Computed values

At the B3LYP level, LiI in Fm-3m shows a highest zone-center phonon frequency with LO-TO splitting of 256 cm^-1 and a νLO(Γ) of 256 cm^-1.
According to r2SCAN meta-GGA, Bi on H-terminated diamond(001) has an energy per unit interface area of 0.51 J/m2.
At the r²SCAN with HSE06 band edges level, W on the La site in alpha-La2WO6 (4b (0.16 0.01 0.51), allowed μi giving the lowest defect E_form) (remark: further charges may be stable) shows a defect formation energy ΔHD,q (q = +3, EF = EV) of -7.85 eV, a defect formation energy ΔHD,q (q = +2, EF = EV) of -4.54 eV and a defect formation energy ΔHD,q (q = +1, EF = EV) of -0.84 eV.
At the r²SCAN+SOC level, Na2Mn2Br7 in C2/m shows an orbital magnetic moment of manganese with spins along [1 0 0.77] of 0.027 Bohr magnetons and a μ_orb of Mn (spins ∥ [1 0 −2]) of 0.023 Bohr magnetons.